Computed values

According to harmonic transition-state theory on rev-vdW-DF2, the reaction RuO(PhEt)* → Ru(PhEt)* + O* on Ru(0001) (PhEt: ethylbenzene) (remark: this method missed its lab check on barriers) has a log10 of the forward rate constant in s⁻¹ at 200 °C of 11.5, a log10 of the forward rate constant in s⁻¹ at 300 °C of 11.8, a log10 of the forward rate constant in s⁻¹ at 400 °C of 12.0 and a log10 of the reverse reaction rate per site in s⁻¹ at unit coverages and 300 °C of 6.2.
According to transition-state theory on optB88-vdW//r2SCAN+rVV10 (no better than guessing on published processes), the initial uptake of tricarbonyl(trimethylenemethane)ruthenium after the inhibitor acetylacetone (enol) (100 Pa; a full layer wherever it stays) on Cu2O(100) with 5.6 bridging OH per nm² (a model of copper's native oxide) versus amorphous SiO2 with 4.1 OH per nm² (precursor at 10 Pa) (remark: r2SCAN+rVV10 missed its lab check on sticking probabilities; first steps on ideal surfaces, not a film's selectivity; one patch of a glass that a learned potential made; the reference surface relaxed to a lower form; the slab has a lower form; this approach missed its lab check on selectivity; uptake on oxidised Cu is rough) has a base-10 logarithm of the oxidized-Cu-to-SiO2 uptake rate ratio at 150 °C of -20.5.
According to PBEsol on rescaled r2SCAN geometries, a free-standing [100] NW (diameter 0.65 nm) of CoSi [P2_13] (14 atoms per unit cell, composition Co7Si7) (remark: this method missed its lab check on elements' work functions; partly reconstructed from the ideal cut) has a workfunction ϕ of 4.73 eV.
According to r2SCAN+rVV10, a full inhibitor layer of trimethoxy(propyl)silane (bound by Si(nPr)(OMe)3 + H* → SiC5H13O2* + CH4O) on a-Ta2O5 with a surface OH coverage of 4.7 per nm² (supercell area 1.27 nm², surface density 1.6 molecules per nm²) (remark: one patch of a glass that a learned potential made; the slab has a lower form) has a HOMO level of the slab relative to vacuum of -6.67 eV and an E_LUMO of the slab relative to E_vac of -2.96 eV.
At the HSE06 (relaxed in HSE06) level, oxygen vacancy (V_O) in amorphous indium gallium zinc oxide with In:Ga:Zn = 1:3:2 (electron chemical potential at the CBM, ½O2 as the reservoir) (remark: a learned potential made the glass; not checked against measurements) shows a std. dev. over samples of the combined lowest formation energy and long-range migration barrier, charge +2 of 0.18 eV.
According to DFT-r2SCAN, Pca2_1 Hf0.5Zr0.5O2:(La,Ga) with 6.25% La and 6.25% Ga on the cation sublattice and 3.12% charge-compensating V_O on the O sublattice (σ = 0, single SQS configuration, Hf14Zr14La2Ga2O62) (remark: not checked against measurements) has a Hill average of the bulk modulus, K_H of 189 GPa and a Hill-averaged shear modulus of 91 GPa.
At the ωB97M-V/SMD//B3LYP-D4 level, TS2 of the aqueous Si(OH)3-N(SiH3)2 + H2O reaction assisted by HF (Si–N cleavage, cluster model of SiN_x) (3 further explicit waters, etchant at 1 mol/L, associative path; at this point: Si-N breaks and H transfer) shows a Wiberg bond index of the Si–N bond to the leaving group of 0.22, an intrinsic atomic orbital (IAO) charge on the Si center of 1.88 e and a leaving N atom charge (IAO) of -1.13 e.
According to DFT (LDA), a superlattice built from repeated rutile TiO2/SnO2 (001) bilayers (7 and 1 cation planes in turn, stress-free, space group Pmna, the ideal rutile cell's axes a ≤ b) (remark: the same calculation in r2SCAN+rVV10 missed its lab check; undoped rutile TiO2 comes out much too soft) has a soft TO mode frequency for E ∥ a of 55 cm^-1, a soft TO mode frequency for E ∥ b of 55 cm^-1, a soft-mode frequency along the c axis of 83 cm^-1, a ratio of the soft-mode dielectric strength to the ionic permittivity along a of 0.37, a soft-mode fraction of the ionic dielectric constant along b of 0.37 and a soft-mode fraction of the ionic dielectric constant along c of 0.16.
At the ωB97X-D3(BJ) level, gaseous Ir(O)H (name: hydridooxoiridium) shows an iridium–oxygen distance of 1.681 Å, an iridium–hydrogen distance of 1.568 Å and a θ(H–Ir–O) of 104 deg.
According to r2SCAN+rVV10, tetragonal-phase (P4mm) BaTiO3(001) with SrO-terminated SrRuO3(001) top and bottom contacts shorted together (17 cation layers, TiO2-terminated, -2.2% biaxial strain, cubic perovskite SrRuO3 strained to match the film, abrupt interfaces, single domain, layers numbered from the interface the polarization points away from) (remark: not checked against measurements) has a N(E_F) in cation plane 1 of 0.0091 per eV per cation, a N(E_F) in cation plane 2 of 0.00084 per eV per cation, a N(E_F) in cation plane 3 of 6.8e-05 per eV per cation, a N(E_F) in cation plane 4 of 4.8e-06 per eV per cation, a N(E_F) in cation plane 5 of 1.5e-06 per eV per cation and a N(E_F) in cation plane 6 of 6.8e-08 per eV per cation.
According to DFT-r2SCAN, the V_Al–P complex in IrAl [Pm-3m] (P adjacent to 8 Ir and 6 Al) (remark: the real crystal is probably full of vacancies, unlike this ideal one) has a net Bader charge of phosphorus of 0.10 e and a V_Bader(P) of 11.8 Å³.
At the rev-vdW-DF2//r2SCAN+rVV10 level, the reaction Ru(EtCp)(dmpd) → Ru(EtCp)* + dmpd* (Ru(EtCp)(dmpd) = (2,4-dimethylpentadienyl)(ethylcyclopentadienyl)ruthenium) at a full inhibitor layer of butanethiol (bound by BuSH → C4H9S* + ½ H2; 5.6 per nm²), less one molecule per cell, on bare (100) face of TiN (slab cell with a surface area of 1.78 nm²) (remark: not checked against measurements; from a constrained structure, not a true saddle; the inhibitors move aside, over an unknown barrier; the reference layer relaxed to a lower form) shows a transition-state level, with the zero of energy at the separated reactants of 8.22 eV and an inhibitor-induced shift in transition-state energy (inhibited minus uninhibited surface, each at its best site) of 7.85 eV.